According to harmonic transition-state theory on optB88-vdW//rev-vdW-DF2, the reaction HCOOH* → CHOH* + O* on Mo(110) precovered with 5.3 Br per nm² (1.12 nm² cell) (remark: the same calculation in rev-vdW-DF2 missed its lab check on clean surfaces' barriers; the layer rearranges into a higher form than its reference, and a lower one may exist; an adsorbed state may be short-lived; the barrier may be too high, as the path starts above the reactants' lowest state) has a log10(k<sub>rev</sub>/s⁻¹) at 300 °C, per site at unit coverages of 1.7.